When Ba3MnSb2O9 in P-3m1, #164 (calculated at 600 K) is calculated with r2SCAN+U, the force from third-order IFCs as % of that from second-order IFCs at classical thermal displacements is 23, the percentage share of four-phonon interactions in the scattering of heat-conducting phonons is 13 and the percent of lattice heat conduction due to interband phonon tunneling is 22.
We ran r2SCAN meta-GGA on alpha-Bi(SeO3)Cl and found that its root-mean-square displacement of chlorine atoms along a at 298 K is 0.131 Å, its b-axis RMS displacement of Cl at 298 K is 0.114 Å, its Cl c-axis RMS displacement at 298 K is 0.160 Å, its root-mean-square displacement of oxygen atoms along a at 298 K is 0.143 Å, its b-axis RMS displacement of O at 298 K is 0.118 Å and its O c-axis RMS displacement at 298 K is 0.132 Å.